Calculated properties

compound; symmetry; system; method; result
CaFe2Si2; I4/mmm, no. 139; -; DFT-PBEsol; "maximum local magnetic moment 0.75 μ_B; saturation magnetic polarisation Js 0.23 T; absolute DOS spin polarization at EF 41 %; energy of the lowest non-ferromagnetic order relative to the ferromagnetic state 5 meV per magnetic atom"
Bi2As; P-3m1, no. 164; -; vdW-DF3-opt2; formation energy 0.10 eV per atom
Li2MgCdSb2; P-4m2; -; an optimally tuned hybrid (PBE-based, with a spin-orbit correction); calculated smallest vertical gap minus fundamental gap at the optimally tuned hybrid level 0.03 eV
CsSb3Te2; Cm; -; r2SCAN+rVV10; energy above the convex hull of competing phases 78 meV atom⁻¹
HgNbO3; P-1, no. 2; -; r2SCAN+D4; volume per atom 15.1 Å^3/atom
AlTeI; Pnnm, no. 58; -; r2SCAN+rVV10; volume per atom 35.9 Å^3/atom
Y3Sc2Ge3; P63/mcm; -; DFT-PBE; volume per atom 23.1 Å^3/atom
ThReB; P-6m2, no. 187; -; r2SCAN+rVV10; calculated band gap 0.00 eV
Ni3CdInS2; R-3m, no. 166; -; phonons alone in PBEsol, at 300 K; electron mean free path λ (300 K) 9.9 nm
α-GaF3; -; temperature: 300; Boltzmann equation in PET-OMAD (on a structure that the potential relaxed and DFT didn't); Λ at κ_cum/κL = 0.5 (MLP-based phonon BTE, 300 K) 19.6 nm
LuNiZnIn4; P4/mmm; -; DFT-PBEsol; "intrinsic (phonon-limited) resistivity along the easy transport direction at 300 K 10.35 μΩ·cm; resistivity anisotropy ρ_max/ρ_min 1.90; resistivity due to phonon scattering at 77 K, calculated with Ziman's formula 2.40 μΩ·cm; phonon-limited TCR at 300 K 0.35 % per K; Drude relaxation time at 300 K 14.4 fs; DFT-PBEsol intraband plasma frequency 5.26 eV"
K2TiO3; Cmcm, no. 63; -; hybrid DFT (HSE06); calculated minimum direct band gap 5.18 eV